{"formula": "MoRuIrSi3", "sg": "Pmm2", "xc": "HISS", "calculated electronic band gap [eV]": 0.00}